At the PET-MAD-S 1.6 (machine-learned potential) level, WMo (Imma) shows a volume of 15.9 A^3/atom.
According to r²SCAN, Li5TaO5 (C2/m) has a computed Eg (direct) of 4.371 eV.
According to GGA-PBE, SnGeSi2O8 (P1) has a volume of 17.7 A^3/atom.
According to GGA-PBE, Zr2O3Se (Pmm2) has a volume of 18.3 A^3/atom.
According to GGA-PBE, cubic CsPbCl3 (Pm-3m) (+1.6% biaxial strain in the (001) plane, other dimensions held) (remark: without LO-TO splitting) has a highest optical phonon frequency at Γ of 112 cm⁻¹.
Measurements on InP (F-43m) find a formation enthalpy of -88.7 kJ/mol (298 K). At the LAK level, cubic indium(III) phosphide (F-43m) shows an E_form of -0.47 eV atom⁻¹.
According to MS2, GaAs (Fm-3m) (on the lattice of InAs) has a D(E) averaged from about 0.2 eV below to about 0.2 eV above EF of 0.667 states/eV per atom and a mean carrier speed at the Fermi energy of 8.677 10⁵ m/s.
At the GGA-PBEsol level, CoZnAsBr (R3m) (-2.4% biaxial strain in the (0001) plane) shows a computed electronic band gap of 0.00 eV.